Q: What does PBE+D3(BJ) give for AsCd2I (P3m1) (remark: doubtful)?
A: The C44 is 2.50 GPa and the Hill-averaged Poisson ratio is 0.410.